| Compound | Space group | Case | Theory | Remark | Calculated E$_g$ [eV] |
|---|---|---|---|---|---|
| ScZr8 | I4/mmm | (001) surface, 4.4 Å film | hybrid DFT (HSE06) | - | 0.0 |
| orthorhombic FeCo$_{10}$Ni | No. 25 | - | hybrid DFT (HSE06) | doubtful: the cell isn't fully relaxed | 0.0 |
| tetragonal YSc$_4$Ir$_5$ | No. 123 | - | DFT (LDA) | - | 0.0 |
| trigonal FeCo$_3$ | No. 164 | (10$\bar{1}$0) surface plane, 4.2 Å thick film | hybrid DFT (HSE06) | - | 0.0 |
| tetragonal Mn$_4$Co$_3$Ni | No. 123 | (110) surface plane, 10.0 Å thick film | hybrid DFT (HSE06) | - | 0.0 |
| monoclinic HgGa$_2$Se$_2$Te$_2$ | No. 5 | - | r2SCANh | - | 1.5 |
| monoclinic NbAsSe$_5$ | No. 11 | - | v2-sregTM | - | 0.0 |
| tetragonal Fe$_4$Pd$_5$ | No. 139 | (110) surface plane, 11.3 Å thick film | GAM | - | 0.0 |
| orthorhombic Ta$_5$Au | No. 65 | - | HISS | - | 0.0 |
| monoclinic Sc$_2$V$_2$O$_7$ | No. 12 | (010) surface plane, 13.3 Å thick film | HISS | doubtful: the cells may differ in a second way, such as a distortion that only some of them made, so their differences needn't come from the stated change | 3.3 |
| orthorhombic Pd$_2$PtSn$_2$ | No. 36 | - | DFT (LDA) | - | 0.0 |
| trigonal Pb$_2$SnSeTe$_2$ | No. 156 | - | hybrid DFT (HSE06) | - | 0.7 |
| ZrPdIn$_2$ | - | (001)-oriented slab, around 10 Å in thickness, indices relative to the ordered structure's axes, outermost In exchanged for Ga | hybrid DFT (HSE06) | - | 0.0 |
| IrPdSi2 | P21/m | - | HISS | - | 0.0 |
| hexagonal LaFI$_2$ | No. 194 | nanosheet, 2-layer stack | rev-vdW-DF2 | - | 2.6 |
| hexagonal ordered Hf$_2$In$_{0.5}$Ga$_{0.5}$N | No. 187 | (11$\bar{2}$0) surface plane, 4.8 Å thick film | optB88-vdW | - | 0.0 |
| tetragonal CaY$_4$Rh$_5$ | No. 123 | (110) surface plane, 4.8 Å thick film | HSE12s | - | 0.0 |
| tetragonal KLi$_2$F$_3$ | No. 139 | (100) surface plane, 7.5 Å thick film | hybrid DFT (HSE06) | - | 7.8 |
| ordered Mg$_{0.25}$Zn$_{0.75}$Te | - | (11$\bar{2}$0)-oriented slab, t ≈ 11 Å, outermost Te atoms replaced with O | DFT (PBEsol) | - | 1.7 |
| orthorhombic ordered Sn$_{0.25}$Ge$_{0.75}$ | No. 63 | (001) surface plane, H-terminated 8.3 Å slab | hybrid DFT (HSE06) | - | 1.4 |
| FeCo3Ga2 | P4/mmm | - | MS2 | - | 0.0 |
| triclinic Mg$_2$Zn$_3$S$_3$O$_2$ | No. 1 | - | hybrid DFT (HSE06) | - | 3.0 |
| CaCu2Al2 | P4/nmm | (100) surface, 4.1 Å film | DFT (PBEsol) | - | 0.0 |
| CdHg3ZnTe5 | Imm2 | (100) surface, 9.1 Å film | DFT (r2SCAN) | - | 1.1 |
| TaNb2O6 | P42/mnm | (100) surface, 9.8 Å film | DFT (r2SCAN) | - | 0.6 |
| Nb5Al3 | I4/mcm | (101) surface, 9.1 Å film | vdW-DF3-opt2 | - | 0.0 |
| rhombohedral Ag$_5$Al$_2$ | No. 166 | - | r2SCAN+D3(BJ)-ATM | - | 0.0 |
| orthorhombic Al$_2$VO$_5$ | No. 63 | (001) surface plane, 14.3 Å thick film | r2SCAN+D3(BJ)-ATM | - | 0.0 |
| orthorhombic SrAuAg | No. 62 | (110) surface plane, 7.9 Å thick film | HISS | - | 0.0 |
| Ga4N3P | R3m | (11-20) surface, 6.7 Å film | r2SCAN+SOC | - | 1.3 |
| tetragonal LaIr$_2$SnSb | No. 129 | (100) surface plane, 8.8 Å thick film | HISS+SOC | - | 0.0 |
| trigonal Nb$_3$MoAl$_2$C$_2$ | No. 156 | (11$\bar{2}$0) surface plane, 7.7 Å thick film | hybrid DFT (HSE06) | - | 0.0 |